{"formula": "orthorhombic Gd2SrO4", "sg": "Pnma, orthorhombic", "xc": "harmonic phonons in HSE06 (as a correction to r²SCAN's, with PBEsol's Born charges)", "average vibrational frequency calculated with the HSE06 hybrid functional [cm⁻¹]": 261, "harmonic ZPVE at the HSE06 level [meV per atom]": 48.6, "wavenumber of the softest cell-doubling phonon with the HSE06 hybrid functional (negative when imaginary) [cm⁻¹]": 36, "highest phonon wavenumber from the HSE06 hybrid functional [cm⁻¹]": 611, "one-dimensional root-mean-square displacement of strontium at 0 K (HSE06) [angstrom]": 0.0415, "Sr mean force constant ⟨F⟩ from HSE06 [N/m]": 103}